Calculated properties

HfZrAg2 [P4mm], (110) surface, 4.8 Å film | PET-OMAD-S (machine-learned potential) | specific surface energy 1.57 J/m2
SrMnZrN3 [P21/m], (001) surface, 14.6 Å film | r2SCAN | net spin moment 0.43 μB/atom
Zn4MgCdTe6 [Cm] | SevenNet-l3i5+D3(BJ) (machine-learned potential) | Voigt–Reuss–Hill shear modulus 14.69 GPa | Young's modulus (Voigt–Reuss–Hill average) 39.81 GPa | frequency of the highest optical mode at Γ in the computed cell 266.7 1/cm | energy relative to the composition-weighted average of CdZn5Te6 and CdMg5Te6 in their Cm forms 7.414 meV per atom | Hill-averaged Poisson ratio 0.355 | longitudinal wave speed cL in a polycrystal 3.501 km s⁻¹
Ti3Si4C7 [R3m] | DD-PBE0 | theoretical largest energy gap near the Fermi level 1.290 eV | theoretical energy of the lowest unoccupied state relative to the highest occupied state 1.290 eV
Ta6Zn7 [R-3m], (10-11) surface, 12.8 Å film | HSE06 (remark: doubtful: it includes the strain energy of another functional's geometry) | specific surface energy 2.57 J/m2
LaYAl2 [P4/mmm] | HSE06 | theoretical energy gap 0.00 eV
Cd8PS5Te2 [P-42m], far pair | SCAN (remark: doubtful: the moment doesn't fit the electron count, so bands are partly filled on this k-mesh) | total magnetization of the cell 0.651 Bohr magnetons | largest single-site spin moment (m_max) 0.183 Bohr magnetons
delafossite AlAgO2 [R-3m], Ta dopant on an Ag site, substituted fraction x = 1/7 | MS0 | total magnetization of the cell 1.999 Bohr magnetons
V2AgNaO4F4 [P2/c], Mo dopant on a vanadium site, substituted fraction x = 1/8 | PBE0 | theoretical largest energy gap near the Fermi level 3.450 eV | theoretical energy of the lowest unoccupied state relative to the highest occupied state 3.450 eV | total magnetization of the cell 1 Bohr magnetons | largest single-site spin moment (m_max) 0.780 Bohr magnetons
Tl5LaS4 [P-1], neutral Li at an interstitial site, simulation box of 30 atoms | r2SCAN | largest atomic shift in the host crystal 0.816 Å
LaAuSi [P-6m2], K substituting for La, 1 in 8 | SOGGA | substitutional energy 2.72 eV
CaRbSb, thin film exposing the (100) face, approximately 11 Å thick, with Ba on the outermost Ca sites | r2SCAN | ionization potential 2.50 eV